Calculated properties

r²SCAN+rVV10 predicts that Ta(NMe2)5 adsorbed on bare TiN(111), ending in Ti (coverage 0.68 per nm², reacted: split into TaC8H22N4 (on Ti), 2 × H (on Ti) and C2H6N (on Ti), 1 Ta-N and 2 C-H bonds opened and 1 Ta-H bond formed) (remark: this method missed its lab check; the slab's magnetism is unchecked; the slab's magnetism is probably much exaggerated; other products may be lower) has a reactive adsorption energy relative to the gas-phase molecule (negative = exothermic) of -7.49 eV.

HSE06-D3//r²SCAN+rVV10 predicts that HBr on the α-Al2O3(0001) facet, hydroxylated with 5.1 terminal and 5.1 bridging OH per nm² (coverage 0.73 per nm², reacted: split into Br (on Al) and H (on O), 1 Br-H bond opened) (remark: not checked against measurements; other products may be lower) has a reactive adsorption energy relative to the gas-phase molecule (negative = exothermic) of -1.25 eV.

HSE06-D3//r²SCAN+rVV10 gives SiMe3Cl adsorbed on fluorinated bixbyite Y2O3(111), with 9.3 F per nm² (coverage 0.52 per nm², reacted: split into SiC3H9 (on O) and Cl (on Y), 1 Si-Cl bond opened) (remark: not checked against measurements; one of several forms of this termination; other products may be lower) a reactive adsorption energy relative to the gas-phase molecule (negative = exothermic) of -2.10 eV.

rev-vdW-DF2//r²SCAN+rVV10 predicts that CF2 adsorbed on hydroxylated monoclinic ZrO2(-111), with 2.3 terminal OH, 2.3 bridging OH and 2.3 H2O per nm² (coverage 0.75 per nm², reacted: CHF2 (with H from the surface, on O and Zr)) (remark: not checked against measurements; other products may be lower) has a reactive adsorption energy relative to the gas-phase molecule (negative = exothermic) of -3.16 eV.

r²SCAN+rVV10 gives O3/SrO-terminated tetragonal SrTiO3(001) (clean) (coverage 0.83 per nm², reacted: split into O (on O and Sr) and O2 (on Sr), 1 O-O bond opened) (remark: the real surface's reconstruction is left out; other products may be lower) a reactive adsorption energy relative to the gas-phase molecule (negative = exothermic) of -2.04 eV.

rev-vdW-DF2//r²SCAN+rVV10 gives GaEt3 adsorbed on Ge(100)-(2×1), with one OH and one H on each dimer, and every OH on the same side of the row (coverage 0.78 per nm², reacted: split into GaC4H11O (with OH from the surface, on O) and C2H5 (on Ge), 1 Ga-C bond opened) (remark: not checked against measurements; other products may be lower) a reactive adsorption energy relative to the gas-phase molecule (negative = exothermic) of -1.68 eV.

ωB97M-V//r²SCAN+rVV10 gives NF3 adsorbed on H-terminated Si(110), with one H on each top Si atom (coverage 0.80 per nm², reacted: split into NHF2 (with H from the surface, unbound) and F (on Si), 1 F-N bond opened) (remark: not checked against measurements; other products may be lower) a reactive adsorption energy relative to the gas-phase molecule (negative = exothermic) of -3.44 eV.

rev-vdW-DF2//r²SCAN+rVV10 predicts that Si2H6 adsorbed on bare bixbyite-structured In2O3(111) (coverage 0.56 per nm², reacted: split into 2 × SiH3 (on O), 1 Si-Si bond opened) (remark: not checked against measurements; electrons probably enter the slab's conduction band, so it's sensitive to the cell and method; other products may be lower) has a reactive adsorption energy relative to the gas-phase molecule (negative = exothermic) of -3.85 eV.

rev-vdW-DF2//r²SCAN+rVV10 gives Si0.5Ge0.5(100) with OH on each dimer's Si and H on its Ge, on alternate sides of the row, with adsorbed MoF6 (coverage 0.82 per nm², reacted: split into MoF5 (on Ge) and F (on Si), 1 Mo-F bond opened) (remark: not checked against measurements; one random arrangement of the alloy; other products may be lower) a reactive adsorption energy relative to the gas-phase molecule (negative = exothermic) of -1.12 eV.

RPBE-D3//r²SCAN+rVV10 predicts that ZnEt2 adsorbed on β-Si3N4(0001) with 6.0 Cl and 6.0 NH per nm² (coverage 0.67 per nm², reacted: split into ZnC2H5Cl (with Cl from the surface, unbound) and C2H5 (on Si), 1 Zn-C bond opened) (remark: not checked against measurements; other products may be lower) has a reactive adsorption energy relative to the gas-phase molecule (negative = exothermic) of -1.02 eV.

ωB97M-V//r²SCAN+rVV10 predicts that SiMe2Cl2 adsorbed on bare monoclinic HfO2(-111) (coverage 0.76 per nm², reacted: split into SiC2H6Cl (on Hf and O) and Cl (on Hf), 1 Si-Cl bond opened) (remark: not checked against measurements; other products may be lower) has a reactive adsorption energy relative to the gas-phase molecule (negative = exothermic) of -3.04 eV.

r²SCAN+rVV10 predicts that GaMe3 adsorbed on bare IrO2(110) (coverage 0.83 per nm², reacted: split into GaC2H6 (on Ir and O) and CH3 (on Ir), 1 Ga-C bond opened) (remark: this method missed its lab check; the thin slab distorts; other products may be lower) has a reactive adsorption energy relative to the gas-phase molecule (negative = exothermic) of -4.30 eV.

rev-vdW-DF2 predicts that Nb(110) with adsorbed O3 and no other surface species or termination layer (coverage 0.81 per nm², reacted: split into 3 × O (on Nb), 2 O-O bonds opened) (remark: the same calculation in r2SCAN+rVV10 missed its lab check) has a reactive adsorption energy relative to the gas-phase molecule (negative = exothermic) of -16.02 eV.

HSE06-D3//r²SCAN+rVV10 predicts that atomic N adsorbed on fluorinated rutile GeO2(110) with 5.6 terminal and 5.6 bridging F per nm² (coverage 0.93 per nm², reacted: NF (with F from the surface, on Ge)) (remark: not checked against measurements; depends on the slab's thickness; other products may be lower) has a reactive adsorption energy relative to the gas-phase molecule (negative = exothermic) of -0.41 eV.

rev-vdW-DF2//r²SCAN+rVV10 gives SiHCl3 on pristine hexagonal wurtzite ZnO(10-10) (coverage 0.75 per nm², reacted: split into SiHCl2 (on O and Zn) and Cl (on Zn), 1 Si-Cl bond opened) (remark: not checked against measurements; other products may be lower) a reactive adsorption energy relative to the gas-phase molecule (negative = exothermic) of -2.44 eV.

RPBE-D3//r²SCAN+rVV10 gives SiH2(NHtBu)2 adsorbed on chlorinated rutile TiO2(110), with 2.6 terminal Cl and 2.6 bridging Cl per nm² (coverage 0.44 per nm², reacted: its Si on 1 O, rearranged, and in the adsorbate 1 Si-H bond opened and 1 N-H bond formed) (remark: not checked against measurements; depends on the slab's thickness; other products may be lower) a reactive adsorption energy relative to the gas-phase molecule (negative = exothermic) of -3.06 eV.